Computed values

* Ga<sub>7</sub>AlAs<sub>8</sub> (F-43m), O<sub>As</sub> center, site 16e of an ordered alloy, neighbours 1×Al and 3×Ga, ⟨d⟩ = 2.45 Å: HSE06 (remark: a further charge may be stable; this method missed its lab check) most positive stable charge state 1 e, lowest stable charge state -1 e